At the HSE06 + transition-state theory with r2SCAN prefactors level, interstitial H in amorphous InGaZnO4 (cooled at 270 K/ps) (168-atom sample no. 4) (remark: a learned potential made the glass; the activation energy is too high, to judge by measurements; the highest saddle's energy is only estimated) shows a log10 of the defect's diffusivity in cm²/s (at 100 °C, Fermi level at the conduction band minimum, with trapping at charge -1) of -20.6, a log10 of the defect's diffusivity in cm²/s (at 200 °C, Fermi level at the conduction band minimum, with trapping at charge -1) of -16.6, a log10 of the defect's diffusivity in cm²/s (at 300 °C, Fermi level at the conduction band minimum, with trapping at charge -1) of -14.1 and a log10 of the defect's diffusivity in cm²/s (at 400 °C, Fermi level at the conduction band minimum, with trapping at charge -1) of -12.3.